Simulation summary

Sn₂AgCaTe₄ in P2/m by r2SCAN+rVV10 → mean interband ε″ (800–2500 nm) 10
Al₁₅Ni₃Ge₄ in Im-3m by r2SCAN meta-GGA → Ni–Al nearest-neighbor distance 2.42 angstrom, Al–Ge nearest-neighbor distance 2.56 angstrom
Sr2MgMoO6 in I4/m by r2SCAN shifted to the HSE06 gap → photon energy at which the direct absorption coefficient reaches 1 μm⁻¹ 3.80 eV, theoretical onset–gap separation (E_onset − E_gap) 0.25 eV, photon energy at which the direct absorption coefficient reaches 10 μm⁻¹ 4.16 eV, direct optical absorption coefficient α at λ = 589 nm 0.00 per μm, ideal PCE at 0.5 μm absorber thickness (direct transitions only) 0.4 %
FeNiCuF₆ in P4₂nm by r2SCAN+U → in-plane (ab) electron effective mass 9.5 m_0, electron effective mass along the c axis 4.2 m_0